DFT results

r2SCAN predicts that an O atom (bonded to 1 Ga and 3 Zn; 2.79 Å from the defect) at interstitial H (charge -1; as H on metal; nearest metals In at 1.8 Å, Zn at 2.0 Å, Ga at 2.9 Å, Ga at 3.0 Å and Ga at 3.2 Å) in InGaZnO4 with an amorphous structure (remark: such values missed their lab check; a learned potential made the glass; usually not the lowest form at this charge; includes a lasting rearrangement of the glass) has a ¹⁷O QCC (C_Q) of -2.98 MHz and a quadrupole asymmetry parameter η of 0.59. HSE06 on r2SCAN geometries gives an O atom (bonded to 3 In and 1 Zn; 2.43 Å from the defect) at interstitial H (charge -1; as H on metal; nearest metals In at 1.8 Å, In at 2.0 Å, In at 2.8 Å, In at 3.0 Å and In at 3.4 Å) in amorphous In-Ga-Zn oxide (In:Ga:Zn = 3:1:2) (remark: such values missed their lab check; a learned potential made the glass; usually not the lowest form at this charge; includes a lasting rearrangement of the glass) a ¹⁷O QCC (C_Q) of -1.32 MHz. LAK on r2SCAN geometries predicts that an O atom (of a hydroxyl; neighbours Zn at 2.09 Å (which has 4 O), Zn at 2.13 Å (5 O), In at 2.19 Å (6 O); H at 0.976 Å; 0.98 Å from the defect) at interstitial H (charge -1; as a hydroxyl; nearest metals Zn at 2.3 Å, Zn at 2.5 Å, Zn at 2.6 Å, In at 2.7 Å and Zn at 3.0 Å) in amorphous indium-zinc oxide (1:3 In:Zn) (remark: such values missed their lab check; a learned potential made the glass; it may ionize in a larger cell; metals trap two of the electrons, and in HSE06 such forms are almost never as stable as charge +1) has a ¹⁷O QCC (C_Q) of -5.45 MHz and a quadrupole asymmetry parameter η of 0.25.